Simulation summary

- Ag2P2O7 (No. 15), T/K = 300: r²SCAN median free path (heat carriers) 18 nm, median speed (heat carriers) 2.2 km/s, median lifetime (heat carriers) 8.5 ps
- Sr3Bi2Te2S4 (No. 166), T/K = 300: r2SCAN+rVV10 median free path (heat carriers) 26 nm, median speed (heat carriers) 1.6 km/s, median lifetime (heat carriers) 18 ps